When PdTiGe (P-62m) (r²SCAN geometry) is calculated with LAK + Boltzmann transport with a constant mean free path (remark: the same calculation in r2SCAN missed its lab check; the mean Hall coefficient's sign depends on the scattering that is assumed), the ordinary Hall effect (OHE) coefficient in a weak a-axis magnetic field at 295 K (negative for electrons) is -5.48 ×10⁻¹⁰ m³/C, the ordinary part of the weak-field Hall coefficient at 295 K for H//c (RH < 0 if electron-like) is -1.70 ×10⁻¹⁰ m³/C and the ordinary Hall coefficient R0 in the weak-field limit at 295 K, averaged over directions (negative for electron-like carriers) is -4.22 ×10⁻¹⁰ m³/C.

When SnSrP (P4/nmm) (r²SCAN geometry) is calculated with LAK + Boltzmann transport with a constant mean free path (remark: the same calculation in r2SCAN missed its lab check; without dispersion, so weakly bound layers or chains may lie too far apart; so anisotropic that a polycrystal's value can lie far from the mean), the ordinary Hall effect (OHE) coefficient in a weak a-axis magnetic field at 295 K (negative for electrons) is 0.569 ×10⁻¹⁰ m³/C, the ordinary part of the weak-field Hall coefficient at 295 K for H//c (RH < 0 if electron-like) is -3.24 ×10⁻¹⁰ m³/C and the ordinary Hall coefficient R0 in the weak-field limit at 295 K, averaged over directions (negative for electron-like carriers) is -0.702 ×10⁻¹⁰ m³/C.

We ran PBEsol + Boltzmann transport with a constant mean free path on Ca2Cu (Pnma) (r2SCAN structure, axes b < a < c) (remark: the same calculation in r2SCAN missed its lab check; without dispersion, so weakly bound layers or chains may lie too far apart) and found that its ordinary Hall effect (OHE) coefficient in a weak a-axis magnetic field at 295 K (negative for electrons) is -0.278 ×10⁻¹⁰ m³/C, its weak-field ordinary Hall coefficient at 295 K with the magnetic field along the b axis is 1.20 ×10⁻¹⁰ m³/C, its ordinary part of the weak-field Hall coefficient at 295 K for H//c (RH < 0 if electron-like) is 2.88 ×10⁻¹⁰ m³/C and its ordinary Hall coefficient R0 in the weak-field limit at 295 K, averaged over directions (negative for electron-like carriers) is 1.26 ×10⁻¹⁰ m³/C.

We ran r2SCAN + spin-orbit coupling + Boltzmann transport with a constant mean free path on PtTe (R-3m) (r2SCAN structure) (remark: the same calculation in r2SCAN missed its lab check; without dispersion, so weakly bound layers or chains may lie too far apart) and found that its ordinary Hall effect (OHE) coefficient in a weak a-axis magnetic field at 295 K (negative for electrons) is 1.48 ×10⁻¹⁰ m³/C, its ordinary part of the weak-field Hall coefficient at 295 K for H//c (RH < 0 if electron-like) is 2.15 ×10⁻¹⁰ m³/C and its ordinary Hall coefficient R0 in the weak-field limit at 295 K, averaged over directions (negative for electron-like carriers) is 1.70 ×10⁻¹⁰ m³/C.

When NiYSi (Pnma) (crystal structure from r2SCAN, cell edges b, a, c in order of increasing length) is calculated with PBEsol + Boltzmann transport with a constant mean free path (remark: the same calculation in r2SCAN missed its lab check; so anisotropic that a polycrystal's value can lie far from the mean), the ordinary Hall effect (OHE) coefficient in a weak a-axis magnetic field at 295 K (negative for electrons) is 4.47 ×10⁻¹⁰ m³/C, the weak-field ordinary Hall coefficient at 295 K with the magnetic field along the b axis is -1.17 ×10⁻¹⁰ m³/C, the ordinary part of the weak-field Hall coefficient at 295 K for H//c (RH < 0 if electron-like) is 2.88 ×10⁻¹⁰ m³/C and the ordinary Hall coefficient R0 in the weak-field limit at 295 K, averaged over directions (negative for electron-like carriers) is 2.06 ×10⁻¹⁰ m³/C.

When PbCaLi (P-6m2) (r²SCAN geometry) is calculated with r2SCAN + spin-orbit coupling + Boltzmann transport with a constant relaxation time (remark: the same calculation in r2SCAN missed its lab check on Hall coefficients for a constant mean free path), the ordinary Hall effect (OHE) coefficient in a weak a-axis magnetic field at 295 K (negative for electrons) is 9.60 ×10⁻¹⁰ m³/C, the ordinary part of the weak-field Hall coefficient at 295 K for H//c (RH < 0 if electron-like) is 17.3 ×10⁻¹⁰ m³/C and the ordinary Hall coefficient R0 in the weak-field limit at 295 K, averaged over directions (negative for electron-like carriers) is 12.2 ×10⁻¹⁰ m³/C.

When Tl5Ca3 (Cmcm) (crystal structure from r2SCAN, cell edges b, a, c in order of increasing length) is calculated with HSE06 + Boltzmann transport with a constant mean free path (remark: the same calculation in r2SCAN missed its lab check; a component's sign depends on the scattering that is assumed), the ordinary Hall effect (OHE) coefficient in a weak a-axis magnetic field at 295 K (negative for electrons) is -6.28 ×10⁻¹⁰ m³/C, the weak-field ordinary Hall coefficient at 295 K with the magnetic field along the b axis is 1.65 ×10⁻¹⁰ m³/C, the ordinary part of the weak-field Hall coefficient at 295 K for H//c (RH < 0 if electron-like) is 0.431 ×10⁻¹⁰ m³/C and the ordinary Hall coefficient R0 in the weak-field limit at 295 K, averaged over directions (negative for electron-like carriers) is -1.40 ×10⁻¹⁰ m³/C.

We ran r2SCAN + Boltzmann transport with a constant mean free path on SnPdY (Pnma) (crystal structure from r2SCAN, cell edges b, a, c in order of increasing length) (remark: this method missed its lab check; a component's sign depends on the scattering that is assumed) and found that its ordinary Hall effect (OHE) coefficient in a weak a-axis magnetic field at 295 K (negative for electrons) is 5.71 ×10⁻¹⁰ m³/C, its weak-field ordinary Hall coefficient at 295 K with the magnetic field along the b axis is -0.444 ×10⁻¹⁰ m³/C, its ordinary part of the weak-field Hall coefficient at 295 K for H//c (RH < 0 if electron-like) is 3.05 ×10⁻¹⁰ m³/C and its ordinary Hall coefficient R0 in the weak-field limit at 295 K, averaged over directions (negative for electron-like carriers) is 2.77 ×10⁻¹⁰ m³/C.

When SrBi3 (Pm-3m) (r2SCAN structure) is calculated with r2SCAN + Boltzmann transport with a constant mean free path (remark: this method missed its lab check; without dispersion, so weakly bound layers or chains may lie too far apart; the bands' parts of the mean Hall coefficient nearly cancel, so unequal scattering could change even its sign), the ordinary RH at 295 K (low-field limit, negative if electron-like) is 1.24 ×10⁻¹⁰ m³/C.

We ran PBEsol + Boltzmann transport with a constant relaxation time on Al3Pt2 (P-3m1) (r²SCAN geometry) (remark: the same calculation in r2SCAN missed its lab check on Hall coefficients for a constant mean free path) and found that its ordinary Hall effect (OHE) coefficient in a weak a-axis magnetic field at 295 K (negative for electrons) is 4.56 ×10⁻¹⁰ m³/C, its ordinary part of the weak-field Hall coefficient at 295 K for H//c (RH < 0 if electron-like) is 4.77 ×10⁻¹⁰ m³/C and its ordinary Hall coefficient R0 in the weak-field limit at 295 K, averaged over directions (negative for electron-like carriers) is 4.63 ×10⁻¹⁰ m³/C.

We ran r2SCAN + spin-orbit coupling + Boltzmann transport with a constant mean free path on Rh9Y4Si5 (R-3m) (r²SCAN geometry) (remark: the same calculation in r2SCAN missed its lab check; so anisotropic that a polycrystal's value can lie far from the mean) and found that its ordinary Hall effect (OHE) coefficient in a weak a-axis magnetic field at 295 K (negative for electrons) is 3.41 ×10⁻¹⁰ m³/C, its ordinary part of the weak-field Hall coefficient at 295 K for H//c (RH < 0 if electron-like) is 8.31 ×10⁻¹⁰ m³/C and its ordinary Hall coefficient R0 in the weak-field limit at 295 K, averaged over directions (negative for electron-like carriers) is 5.04 ×10⁻¹⁰ m³/C.

We ran r2SCAN + spin-orbit coupling + Boltzmann transport with a constant mean free path on cubic SrSi2 (r²SCAN geometry) (remark: the same calculation in r2SCAN missed its lab check; its Fermi surface is small, so slight doping could change this greatly; it has a gap, or nearly one, in some functional, so may be no metal) and found that its ordinary RH at 295 K (low-field limit, negative if electron-like) is 235 ×10⁻¹⁰ m³/C.

We ran PBEsol + Boltzmann transport with a constant mean free path on AuLi2Sb (F-43m) (r²SCAN geometry) (remark: the same calculation in r2SCAN missed its lab check; the lattice has imaginary phonons at 295 K in one or more functionals) and found that its ordinary RH at 295 K (low-field limit, negative if electron-like) is -16.8 ×10⁻¹⁰ m³/C.

We ran PBEsol + Boltzmann transport with a constant mean free path on NaIrO3 (Cmcm) (r2SCAN structure, axes a < c < b) (remark: the same calculation in r2SCAN missed its lab check; so anisotropic that a polycrystal's value can lie far from the mean; numerically unsure, as it hardly conducts in one direction) and found that its ordinary Hall effect (OHE) coefficient in a weak a-axis magnetic field at 295 K (negative for electrons) is -5.70 ×10⁻¹⁰ m³/C, its weak-field ordinary Hall coefficient at 295 K with the magnetic field along the b axis is -1.67 ×10⁻¹⁰ m³/C, its ordinary part of the weak-field Hall coefficient at 295 K for H//c (RH < 0 if electron-like) is 0.072 ×10⁻¹⁰ m³/C and its ordinary Hall coefficient R0 in the weak-field limit at 295 K, averaged over directions (negative for electron-like carriers) is -2.43 ×10⁻¹⁰ m³/C.

When CuNb4Si (P4/mcc) (r²SCAN geometry) is calculated with r2SCAN + Boltzmann transport with a constant relaxation time (remark: this method missed its lab check on Hall coefficients for a constant mean free path; the mean Hall coefficient's sign depends on the scattering that is assumed; so anisotropic that a polycrystal's value can lie far from the mean), the ordinary Hall effect (OHE) coefficient in a weak a-axis magnetic field at 295 K (negative for electrons) is -2.90 ×10⁻¹⁰ m³/C, the ordinary part of the weak-field Hall coefficient at 295 K for H//c (RH < 0 if electron-like) is 0.577 ×10⁻¹⁰ m³/C and the ordinary Hall coefficient R0 in the weak-field limit at 295 K, averaged over directions (negative for electron-like carriers) is -1.74 ×10⁻¹⁰ m³/C.

We ran PBEsol + Boltzmann transport with a constant mean free path on SnLu3C (Pm-3m) (r²SCAN geometry) (remark: the same calculation in r2SCAN missed its lab check) and found that its ordinary RH at 295 K (low-field limit, negative if electron-like) is -6.79 ×10⁻¹⁰ m³/C.